DFT results

Compound	System	Method	Remark	Result
reaction MoHCp(CO)3* + O* → MoH(cyclo[CCHCHCHCH])(CO)3* + OH* on Mo(110)	-	harmonic transition-state theory on RPBE//rev-vdW-DF2	a much lower path may exist	log10 of the forward rate constant in s⁻¹ (200 °C, per site at unit coverages) -17.7; log10 of the forward rate constant in s⁻¹ (300 °C, per site at unit coverages) -12.2; log10 of the forward rate constant in s⁻¹ (400 °C, per site at unit coverages) -8.3; log10 of the backward rate constant in s⁻¹ (300 °C, per site at unit coverages) -2.9
H-transfer step from adsorbed HCO to the Ir(111) surface, HCO* → CO* + H*	-	harmonic transition-state theory on r²SCAN+rVV10//rev-vdW-DF2	the same calculation in rev-vdW-DF2 missed its lab check on barriers	log10 of the forward rate constant in s⁻¹ (200 °C) 7.7; log10 of the forward rate constant in s⁻¹ (300 °C) 8.8; log10 of the forward rate constant in s⁻¹ (400 °C) 9.5; log10 of the backward rate constant in s⁻¹ (300 °C, per site at unit coverages) -3.2
NH₃* + O* → NH₂* + OH* on Ru(0001) predosed to 7.9 O per nm²	1.02 nm² cell	harmonic transition-state theory on rev-vdW-DF2	this method missed its lab check on clean surfaces' barriers; a lower minimum lies just before the saddle; no saddle was found on the path	log10 of the forward rate constant in s⁻¹ (200 °C, per site at unit coverages) 3.1; log10 of the forward rate constant in s⁻¹ (300 °C, per site at unit coverages) 5.2; log10 of the forward rate constant in s⁻¹ (400 °C, per site at unit coverages) 6.6
the reaction Ni(acac)2* → Ni(CH3C(O)CHC(CH2)O)(acac)* + H* on Ni/Si-terminated NiSi(111) precovered with 2.6 Si per nm²	1.54 nm² cell, acac: acetylacetonate	harmonic transition-state theory on rev-vdW-DF2	this method missed its lab check on clean surfaces' barriers; may be too fast, as any rise to the separated fragments isn't counted	log10 of the forward rate constant in s⁻¹ (200 °C) 0.9; log10 of the forward rate constant in s⁻¹ (300 °C) 2.9; log10 of the forward rate constant in s⁻¹ (400 °C) 4.3; log10 of the reaction probability per collision from the gas (300 °C) -2.0
the reaction Rh(acac)3* → Rh(CH3C(O)CHC(CH2)O)(acac)2* + H* on Rh(111) precovered with 23.5 B per nm²	1.57 nm² cell, acac: acetylacetonate	harmonic transition-state theory on rev-vdW-DF2	this method missed its lab check on clean surfaces' barriers; the surface itself rearranges; the layer has a lower arrangement that the search missed; the search may have missed a lower arrangement of the layer	log10 of the forward rate constant in s⁻¹ (200 °C) 4.3; log10 of the forward rate constant in s⁻¹ (300 °C) 5.7; log10 of the forward rate constant in s⁻¹ (400 °C) 6.7
reaction Mo(N(CH3)2)3(NH)* + H* → Mo(N(CH3)2)2(NH)* + HN(CH3)2* on Mo/N-terminated β-Mo2N(001)	-	harmonic transition-state theory on optB88-vdW//rev-vdW-DF2	the same calculation in rev-vdW-DF2 missed its lab check on barriers; the saddle is only one stage's, and another may be higher; DFT didn't follow the whole path	log10 of the forward rate constant in s⁻¹ (200 °C, per site at unit coverages) -2.7; log10 of the forward rate constant in s⁻¹ (300 °C, per site at unit coverages) -0.1; log10 of the forward rate constant in s⁻¹ (400 °C, per site at unit coverages) 1.7; log10 of the backward rate constant in s⁻¹ (300 °C, per site at unit coverages) 3.1
CH₂CHCHCH* → CHCHCHCH* + H* on the Si-terminated tetragonal MoSi₂(112) surface	-	harmonic transition-state theory on r²SCAN+rVV10//rev-vdW-DF2	the same calculation in rev-vdW-DF2 missed its lab check on barriers; the surface itself rearranges	log10 of the forward rate constant in s⁻¹ (200 °C) -2.0; log10 of the forward rate constant in s⁻¹ (300 °C) 0.6; log10 of the forward rate constant in s⁻¹ (400 °C) 2.4; log10 of the backward rate constant in s⁻¹ (300 °C, per site at unit coverages) 2.3
the reaction Ta(NH2)Cl2* → Ta(NH)Cl2* + H* on N-terminated ε-TaN(10-11)	-	harmonic transition-state theory on rev-vdW-DF2	this method missed its lab check on barriers	log10 of the forward rate constant in s⁻¹ (200 °C) 4.9; log10 of the forward rate constant in s⁻¹ (300 °C) 6.3; log10 of the forward rate constant in s⁻¹ (400 °C) 7.3; log10 of the backward rate constant in s⁻¹ (300 °C, per site at unit coverages) -7.1
reaction C2H4* → 2 CH2* on Si-terminated C49-TiSi2(021) (axes a < c < b)	-	harmonic transition-state theory on rev-vdW-DF2	this method missed its lab check on barriers	log10 of the forward rate constant in s⁻¹ (200 °C) 5.4; log10 of the forward rate constant in s⁻¹ (300 °C) 6.7; log10 of the forward rate constant in s⁻¹ (400 °C) 7.7; log10 of the backward rate constant in s⁻¹ (300 °C, per site at unit coverages) 5.8; log10 of the reaction probability per collision from the gas (300 °C) -0.4
Ti(NH₂)I* → Ti(NH₂)* + I* on N/Ti-terminated TiN(100)	-	harmonic transition-state theory on rev-vdW-DF2	this method missed its lab check on barriers	log10 of the forward rate constant in s⁻¹ (200 °C) -1.8; log10 of the forward rate constant in s⁻¹ (300 °C) 0.9; log10 of the forward rate constant in s⁻¹ (400 °C) 2.8; log10 of the backward rate constant in s⁻¹ (300 °C, per site at unit coverages) 13.1
reaction Co(iPr-dad)* → Co(CH3CH(CH3)NCHCNCH(CH3)CH3)* + H* on Co/Si-terminated CoSi(100)	iPr-dad: 1,4-diisopropyl-1,4-diazabutadiene	harmonic transition-state theory on RPBE//rev-vdW-DF2	the program warned about an electronic state	log10 of the forward rate constant in s⁻¹ (200 °C) 11.7; log10 of the forward rate constant in s⁻¹ (300 °C) 12.0; log10 of the forward rate constant in s⁻¹ (400 °C) 12.2; log10 of the backward rate constant in s⁻¹ (300 °C, per site at unit coverages) 13.1
elementary step C₂H₆_ad → 2 CH₃_ad on Al-terminated Al₃Ta(110)	-	harmonic transition-state theory on r²SCAN+rVV10//rev-vdW-DF2	the same calculation in rev-vdW-DF2 missed its lab check on barriers	log10 of the forward rate constant in s⁻¹ (200 °C) -16.3; log10 of the forward rate constant in s⁻¹ (300 °C) -11.4; log10 of the forward rate constant in s⁻¹ (400 °C) -8.0; log10 of the backward rate constant in s⁻¹ (300 °C, per site at unit coverages) -10.6; log10 of the reaction probability per collision from the gas (300 °C) -23.6
reaction Al(C2H5)* + H* → Al* + C2H6* on Al-terminated γ-TiAl(110)	-	harmonic transition-state theory on r²SCAN+rVV10//rev-vdW-DF2	the same calculation in rev-vdW-DF2 missed its lab check on barriers; the slab's lower magnetic state isn't used	log10 of the forward rate constant in s⁻¹ (200 °C, per site at unit coverages) -10.4; log10 of the forward rate constant in s⁻¹ (300 °C, per site at unit coverages) -6.3; log10 of the forward rate constant in s⁻¹ (400 °C, per site at unit coverages) -3.4; log10 of the backward rate constant in s⁻¹ (300 °C, per site at unit coverages) 2.1
the reaction CHCHCCHCH* → CHCHC* + C2H2* on Si-terminated PtSi(011) (axes b < a < c)	-	harmonic transition-state theory on optB88-vdW//rev-vdW-DF2	the same calculation in rev-vdW-DF2 missed its lab check on barriers	log10 of the forward rate constant in s⁻¹ (200 °C) -14.4; log10 of the forward rate constant in s⁻¹ (300 °C) -9.5; log10 of the forward rate constant in s⁻¹ (400 °C) -6.0
SiH₃Cl_ads → SiH₂Cl_ads + H_ads on silicon-terminated Mo₃Si(110)	-	harmonic transition-state theory on r²SCAN+rVV10//rev-vdW-DF2	the same calculation in rev-vdW-DF2 missed its lab check on barriers	log10 of the forward rate constant in s⁻¹ (200 °C) 9.9; log10 of the forward rate constant in s⁻¹ (300 °C) 10.6; log10 of the forward rate constant in s⁻¹ (400 °C) 11.0; log10 of the reaction probability per collision from the gas (300 °C) 0.0
the reaction AlH(CH3)F* → AlH(CH3)* + F* on Al-terminated RuAl(100)	-	harmonic transition-state theory on rev-vdW-DF2	this method missed its lab check on barriers	log10 of the forward rate constant in s⁻¹ (200 °C) 2.3; log10 of the forward rate constant in s⁻¹ (300 °C) 4.2; log10 of the forward rate constant in s⁻¹ (400 °C) 5.6; log10 of the backward rate constant in s⁻¹ (300 °C, per site at unit coverages) 10.1; log10 of the reaction probability per collision from the gas (300 °C) 0.0
the reaction SiHI* → SiH* + I* on Si-terminated IrSi(011) (axes b < a < c)	-	harmonic transition-state theory on r²SCAN+rVV10//rev-vdW-DF2	the same calculation in rev-vdW-DF2 missed its lab check on barriers	log10 of the forward rate constant in s⁻¹ (200 °C) 8.3; log10 of the forward rate constant in s⁻¹ (300 °C) 9.1; log10 of the forward rate constant in s⁻¹ (400 °C) 9.7; log10 of the backward rate constant in s⁻¹ (300 °C, per site at unit coverages) 9.8
Al(C₂H₅)₃Cl* → Al(C₂H₅)₂Cl* + C₂H₅* on Al/Co-terminated CoAl(110)	-	harmonic transition-state theory on rev-vdW-DF2	this method missed its lab check on barriers; close to its periodic image, so may depend on the cell's size; the barrier may be too low, as DFT didn't follow the whole path	log10 of the forward rate constant in s⁻¹ (200 °C) 12.4; log10 of the forward rate constant in s⁻¹ (300 °C) 12.5; log10 of the forward rate constant in s⁻¹ (400 °C) 12.6; log10 of the backward rate constant in s⁻¹ (300 °C, per site at unit coverages) 4.3
the reaction SiCl2N(C(CH3)(NCH(CH3)2))(CH(CH3)2)* → iPr-amd* + SiCl2* on Co/Si-terminated CoSi2(110)	iPr-amd: N,N'-diisopropylacetamidinate	harmonic transition-state theory on rev-vdW-DF2	this method missed its lab check on barriers	log10 of the forward rate constant in s⁻¹ (200 °C) 9.9; log10 of the forward rate constant in s⁻¹ (300 °C) 10.5; log10 of the forward rate constant in s⁻¹ (400 °C) 11.0; log10 of the backward rate constant in s⁻¹ (300 °C, per site at unit coverages) 5.4
SiHCH₃* → SiCH₃* + H* on the Si-terminated tetragonal WSi₂(112) surface	-	harmonic transition-state theory on RPBE//rev-vdW-DF2	the barrier may be too low, as DFT didn't follow the whole path	log10 of the forward rate constant in s⁻¹ (200 °C) 7.7; log10 of the forward rate constant in s⁻¹ (300 °C) 8.6; log10 of the forward rate constant in s⁻¹ (400 °C) 9.3; log10 of the backward rate constant in s⁻¹ (300 °C, per site at unit coverages) 5.9
the reaction CH2C* → CH2* + C* on Al/Ir-terminated IrAl(110)	-	harmonic transition-state theory on r²SCAN+rVV10//rev-vdW-DF2	the same calculation in rev-vdW-DF2 missed its lab check on barriers	log10 of the forward rate constant in s⁻¹ (200 °C) -8.8; log10 of the forward rate constant in s⁻¹ (300 °C) -5.0; log10 of the forward rate constant in s⁻¹ (400 °C) -2.4; log10 of the backward rate constant in s⁻¹ (300 °C, per site at unit coverages) 3.7
dissociation of adsorbed SiH into adsorbed H and adsorbed Si on the Si-terminated Mo₅Si₃(110) surface	-	harmonic transition-state theory on optB88-vdW//rev-vdW-DF2	the same calculation in rev-vdW-DF2 missed its lab check on barriers	log10 of the forward rate constant in s⁻¹ (200 °C) 9.7; log10 of the forward rate constant in s⁻¹ (300 °C) 10.3; log10 of the forward rate constant in s⁻¹ (400 °C) 10.7; log10 of the backward rate constant in s⁻¹ (300 °C, per site at unit coverages) 10.9
the reaction Zr(cyclo[CCHCHCHCH])* → Zr* + cyclo[CCHCHCHCH]* on Si-terminated ZrSi2(021) (axes c < a < b)	-	harmonic transition-state theory on rev-vdW-DF2	this method missed its lab check on barriers	log10 of the forward rate constant in s⁻¹ (200 °C) -11.2; log10 of the forward rate constant in s⁻¹ (300 °C) -6.9; log10 of the forward rate constant in s⁻¹ (400 °C) -3.8; log10 of the backward rate constant in s⁻¹ (300 °C, per site at unit coverages) 2.3
H-transfer step from adsorbed CH₂C(CH₂)O to the Pt(111) surface, CH₂C(CH₂)O* → CH₂C(CH)O* + H*	-	harmonic transition-state theory on r²SCAN+rVV10//rev-vdW-DF2	the same calculation in rev-vdW-DF2 missed its lab check on barriers	log10 of the forward rate constant in s⁻¹ (200 °C) 3.5; log10 of the forward rate constant in s⁻¹ (300 °C) 5.3; log10 of the forward rate constant in s⁻¹ (400 °C) 6.5; log10 of the backward rate constant in s⁻¹ (300 °C, per site at unit coverages) 6.5